DFT results

tetragonal Au2 La1 Si2 (I4/mmm), (103) face, outermost layer Au, subsurface Si | r2SCAN | tensile surface stress averaged over directions 1.1 N/m
ZnSO4 (Pnma), F on O's site, site 4c at 0.13 0.25 0.77, in the growth that favours it most | r2SCAN with HSE06 band edges (remark: By its imaginary polar vibration the perfect crystal would distort at 0 K, and these numbers are for the undistorted form) | formation energy with Fermi level at valence band top (charge +1) -2.05 eV | formation energy with Fermi level at valence band top (charge 0) 1.81 eV | formation energy with Fermi level at valence band top (charge -1) 4.66 eV
orthorhombic Cu<sub>2</sub>GeTe<sub>3</sub> (copper germanium telluride) (Imm2), (101) face, outermost layer 2 Cu, subsurface Ge | r2SCAN+rVV10 | work function 4.61 eV
cubic ordered Cd<sub>0.125</sub>Zn<sub>0.875</sub>Se (F-43m), (100) face, outermost layer a half layer of Zn, subsurface 4 Se | r2SCAN | tensile surface stress averaged over directions -0.2 N/m